Simulation summary

CaPtSi [P213, No. 198]
functional: r²SCAN with spin–orbit coupling
remark: The undoped crystal's own electrons and holes change the coefficient by 10 μV/K or more up to 10²¹ per cm³ at 300 K, up to 10²¹ at 600 K and up to 10²¹ at 900 K, and the second set's often at heavier doping and lower temperature too. Those values hang on the overlap, and on giving electrons and holes the same relaxation time. HSE06 gives these bands no gap
thermopower S (undoped, T = 300 K): 8 μV K⁻¹
thermopower S (undoped, T = 600 K): 16 μV K⁻¹
thermopower S (undoped, T = 900 K): 23 μV K⁻¹

CaY4Si3O13 [P63, No. 173]
functional: DFT-r2SCAN
rms thermal displacement of Ca atoms parallel to c at 298 K: 0.064 Å
r.m.s. amplitude of thermal vibration of Ca transverse to the c-axis at T = 298 K: 0.099 Å
rms thermal displacement of Y atoms parallel to c at 298 K: 0.063 Å
r.m.s. amplitude of thermal vibration of Y transverse to the c-axis at T = 298 K: 0.075 Å
rms thermal displacement of Si atoms parallel to c at 298 K: 0.066 Å
r.m.s. amplitude of thermal vibration of Si transverse to the c-axis at T = 298 K: 0.064 Å

ε-silver vanadium oxide [C2/m, No. 12], at T = 300 K
functional: DFT-r2SCAN
upper cut-off frequency enclosing 50% of the integrated spectral thermal conductivity κ(ω) for 100 nm grains: 132 cm⁻¹
upper cut-off frequency enclosing 90% of the integrated spectral thermal conductivity κ(ω) for 100 nm grains: 546 cm⁻¹

β-LiRhO2
functional: DFT-r2SCAN
static dielectric constant κ: 23.7

BaYAuTe2Se [Cmcm, No. 63], electrons in the conduction band
functional: r²SCAN with spin–orbit coupling
remark: The undoped crystal's own electrons and holes change the coefficient by 10 μV/K or more up to 10¹⁸ per cm³ at 900 K, and the second set's often at heavier doping and lower temperature too. Those values hang on the gap, and on giving electrons and holes the same relaxation time. r2SCAN usually makes a gap too narrow. HSE06 gives these bands a gap of 1.18 eV
Seebeck coefficient at 900 K and a carrier concentration of 1e+18 cm⁻³: -529 μV K⁻¹
Seebeck coefficient at 900 K and a carrier concentration of 1e+19 cm⁻³: -416 μV K⁻¹
Seebeck coefficient at 900 K and a carrier concentration of 1e+20 cm⁻³: -229 μV K⁻¹
Seebeck coefficient at 900 K and a carrier concentration of 1e+21 cm⁻³: -84 μV K⁻¹

inverse spinel Mg2SnO4 [Imma]
functional: DFT-HSE06
ε_inf: 3.15
refr. index: 1.77
double refraction: 0.094
sub-bandgap reflectance: 0.078
clamped-ion polarisability: 8.04 Å³ per formula unit

Mg2NiO3 [P-3m1, No. 164]
functional: r²SCAN+U
nearest-neighbour Mg–O distance: 2.09 Å
nearest-neighbour Ni–O distance: 2.10 Å

Mg30CdZnO32 [P4/mmm, No. 123], at T = 600 K
functional: DFT-r2SCAN
intragrain lattice thermal conductivity along a for a grain size of 100 nm: 6.5 W m-1 K-1
lattice thermal conductivity along the b axis within a single 100 nm grain: 6.5 W m-1 K-1
κ_L ∥ c (within one 100 nm grain): 7.2 W m-1 K-1

K3VO(CO3)(O2)2 [Cm, No. 8]
functional: DFT-r2SCAN
remark: signs depend on the cell's orientation
d11 (SHG): 2.56 pm/V
d13 (SHG): 1.96 pm/V
d31 (SHG): 1.64 pm/V
d12 (SHG): -1.07 pm/V
d32 (SHG): 0.80 pm/V
d33 (SHG): -0.14 pm/V

Cu2CdO4 [I41/amd, No. 141]
functional: DFT-r2SCAN
static dielectric constant κ: 14.6

ZnGa2TeSe3 [P1]
functional: DFT-r2SCAN
remark: signs depend on the cell's orientation
d14 (SHG): -47.9 pm/V
d32 (SHG): -11.7 pm/V
d11 (SHG): -8.18 pm/V
d23 (SHG): 7.09 pm/V
d13 (SHG): -6.23 pm/V
d12 (SHG): 3.98 pm/V

α-zirconium tungstate, electrons in the conduction band
functional: r²SCAN with spin–orbit coupling
Seebeck coefficient at 300 K and a carrier concentration of 1e+18 cm⁻³: -732 μV K⁻¹
Seebeck coefficient at 300 K and a carrier concentration of 1e+19 cm⁻³: -534 μV K⁻¹
Seebeck coefficient at 300 K and a carrier concentration of 1e+20 cm⁻³: -335 μV K⁻¹
Seebeck coefficient at 300 K and a carrier concentration of 1e+21 cm⁻³: -132 μV K⁻¹